According to HSE, YAlH6 (space group R-3m) has a theoretical direct gap Eg^dir of 3.77 eV, a crystal density of 3.02 g/cm³ and an E_hull (compound itself excluded from the hull) of 41 meV/atom.
At the r²SCAN level, CsCr(SeO4)2 (space group P-3) shows a theoretical band-gap energy of 2.85 eV.